hydroxylated α-Al2O3(0001) surface with 15.3 bridging OH groups per nm², C atom (in C2H6AlO3; bonded to 2 H, O and Al) of the adsorbed product of the step O-AlMe2* + O3 → O-AlMe(CH2-OOOH)* (earlier: AlMe3 monomer binds at O-H and loses Me as CH4), surface coverage 0.73 nm⁻² | PBEsol ΔSCF on r2SCAN+rVV10 geometries (remark: its lab check passed, but had no case like this; the product may have lower forms) | core-level C 1s binding energy (from the vacuum level of the adsorbate-free surface, calibrated to one measured line): 288.93 eV
clean monoclinic HfO2(-111) surface, C atom (bonded to 3 H and N; C-N 1.49 Å) of intact adsorbed SiMe3(NMe2), surface coverage 0.76 nm⁻² | r2SCAN ΔSCF on r2SCAN+rVV10 geometries (remark: its lab check passed, but had no case like this) | core-level C 1s binding energy (from the vacuum level of the adsorbate-free surface, calibrated to one measured line): 290.77 eV
0.25 ML O(fcc)/Ir(111)-(2×2), C atom (bonded to H, 2 C and Ru, and to Ir of the surface) of intact adsorbed Ru(EtCp)2, surface coverage 0.98 nm⁻² | PBEsol ΔSCF on r2SCAN+rVV10 geometries (remark: its lab check passed, but had no case like this; partly dissociated, with a bond stretched by over 18%) | core-level C 1s binding energy (from the Fermi level, calibrated to one measured line): 285.04 eV
SiO2 (amorphous, 4.1 surface OH per nm²), C atom (in C12H34N4Zr; bonded to 3 H and N; one of 4 alike) of reacted Zr(NEtMe)4 (turned into C12H34N4Zr (with H2 from the slab, on O)), surface coverage 0.69 nm⁻² | r2SCAN ΔSCF on r2SCAN+rVV10 geometries (remark: its lab check passed, but had no case like this; one small patch, and a learned potential made the glass; the surface is metastable, as it has a lower form; other products may be lower) | core-level C 1s binding energy (from the vacuum level of the adsorbate-free surface, calibrated to one measured line): 291.50 eV
clean Ru(0001) surface, C atom (in C10H10ClHf; bonded to H, 2 C and Hf, and to Ru of the surface; one of 2 alike) of reacted HfCp2Cl2 (split into C10H10ClHf (on Ru) and Cl (on Ru)), surface coverage 0.99 nm⁻² | RPBE ΔSCF on r2SCAN+rVV10 geometries (remark: its lab check passed, but had no case like this; other products may be lower) | core-level C 1s binding energy (from the Fermi level, calibrated to one measured line): 284.58 eV
clean Cu(111) surface, C atom (bonded to 3 H and N; one of 4 alike) of intact adsorbed SiMe2(NMe2)2, surface coverage 1.14 nm⁻² | PBEsol ΔSCF on r2SCAN+rVV10 geometries (remark: its lab check passed, but had no case like this; the hole is probably overscreened in this small cell) | core-level C 1s binding energy (from the Fermi level, calibrated to one measured line): 285.77 eV
clean Co(0001) surface, C atom (bonded to 3 H and C) of intact adsorbed EtSH, surface coverage 1.19 nm⁻² | PBEsol ΔSCF on r2SCAN+rVV10 geometries (remark: its lab check passed, but had no case like this; at best metastable, as a reacted form is lower; the hole is probably overscreened in this small cell) | core-level C 1s binding energy (from the Fermi level, calibrated to one measured line): 285.22 eV
bare amorphous InGaZnO4, C atom (in C2H6N; bonded to 3 H and N; one of 2 alike) of the adsorbed product of the step Ta(NMe2)5 → Ta(NMe2)4* + NMe2*, coverage 0.86 per nm² | HSE06 ΔSCF on r2SCAN+rVV10 geometries (remark: its lab check passed, but had no case like this; one small patch, and a learned potential made the glass; the product may have lower forms) | core-level C 1s binding energy (from the vacuum level of the adsorbate-free surface, calibrated to one measured line): 291.13 eV
gaseous bis(1-dimethylamino-2-methyl-2-propoxo)tin (Sn(dmamp)2), C atom (bonded to 3 H and C; one of 4 alike), gas phase, single molecule | PBEsol ΔSCF on r2SCAN+rVV10 geometries | core-level C 1s binding energy (from the vacuum level, calibrated to one measured line): 289.76 eV | core-level C 1s binding-energy shift (relative to C bonded to 4 H in gaseous CH4): -1.07 eV
clean W(110) surface, C atom (in C6H15O3Si; bonded to 3 H and C; one of 3 alike) of reacted Si(OEt)4 (split into C6H15O3Si (on W) and C2H5O (on W)), surface coverage 0.88 nm⁻² | RPBE ΔSCF on r2SCAN+rVV10 geometries (remark: its lab check passed, but had no case like this; other products may be lower) | core-level C 1s binding energy (from the Fermi level, calibrated to one measured line): 284.94 eV
bare Si(100) slab with p(2×2) dimer buckling, C atom (bonded to 2 F, and to 2 Si of the surface) of intact adsorbed CF2, surface coverage 0.85 nm⁻² | HSE06 ΔSCF on r2SCAN+rVV10 geometries | core-level C 1s binding energy (from the vacuum level of the adsorbate-free surface, calibrated to one measured line): 292.48 eV
bare, distorted (100) surface of cubic TaN, C atom (bonded to 3 H and N; one of 4 alike) of intact adsorbed SiMe2(NMe2)2, surface coverage 0.65 nm⁻² | PBEsol ΔSCF on r2SCAN+rVV10 geometries (remark: its lab check passed, but had no case like this; the thin slab distorts; the surface is metastable, as it has a lower form; partly dissociated, with a bond stretched by over 18%; the slab is probably too thin, so it may be 0.4 eV off; the hole is probably overscreened in this small cell) | core-level C 1s binding energy (from the Fermi level, calibrated to one measured line): 286.10 eV
gaseous pentamethylcyclopentadiene (C5Me5H), C atom (bonded to H and 3 C), gas phase, single molecule | RPBE ΔSCF on r2SCAN+rVV10 geometries | core-level C 1s binding energy (from the vacuum level, calibrated to one measured line): 290.16 eV | core-level C 1s binding-energy shift (relative to C bonded to 4 H in gaseous CH4): -0.68 eV
bare NiSi(010), in the setting Pnma, whose b is the shortest axis, C atom (in C4H10AlO; bonded to 3 H and C; one of 2 alike) of reacted AlMe2(OiPr) (split into C4H10AlO (on Ni and Si) and CH3 (on Si)), coverage 0.44 per nm² | PBEsol ΔSCF on r2SCAN+rVV10 geometries (remark: its lab check passed, but had no case like this; the thin slab distorts; the surface is metastable, as it has a lower form; other products may be lower) | core-level C 1s binding energy (from the Fermi level, calibrated to one measured line): 284.93 eV
bare RuAl(110), C atom (in C2H5Zn; bonded to 2 H, C and Zn) of reacted ZnEt2 (split into C2H5Zn (on Ru) and C2H5 (on Ru)), coverage 1.00 per nm² | RPBE ΔSCF on r2SCAN+rVV10 geometries (remark: its lab check passed, but had no case like this; other products may be lower) | core-level C 1s binding energy (from the Fermi level, calibrated to one measured line): 283.27 eV
clean Rh(111) surface, C atom (bonded to 3 H and C) of intact adsorbed BuSH, surface coverage 1.01 nm⁻² | r2SCAN ΔSCF on r2SCAN+rVV10 geometries (remark: its lab check passed, but had no case like this; at best metastable, as a reacted form is lower) | core-level C 1s binding energy (from the Fermi level, calibrated to one measured line): 284.40 eV